Calculated properties

We ran ωB97M-V/SMD//B3LYP-D4 with no outer waters on aqueous [Sn(C6H6O7)(OH)2(H2O)2] (distorted octahedral, singlet, ligand bound by 1 alcohol O and 1 carboxyl O, protonated at carboxyl O ×2; ligand, in any protonation state: citrate) and found that its Sn IAO atomic charge is 1.97 e, its intrinsic atomic orbital charge on the citrate ligand is -1.23 e, its IAO group charge averaged over the hydroxide ligands is -0.54 e, its mean IAO partial charge on the H₂O ligands is 0.17 e and its intrinsic atomic orbital (IAO) charge of the most positive hydrogen is 0.451 e.
When aqueous [SnCl3(OH)2(H2O)]⁻ (octahedral, singlet) is calculated with ωB97M-V/SMD//B3LYP-D4 with no outer waters, the Sn IAO atomic charge is 1.59 e, the mean q_IAO per Cl ligand is -0.53 e, the IAO group charge averaged over the hydroxide ligands is -0.58 e, the total IAO partial charge of the H₂O ligand is 0.16 e and the intrinsic atomic orbital (IAO) charge of the most positive hydrogen is 0.436 e.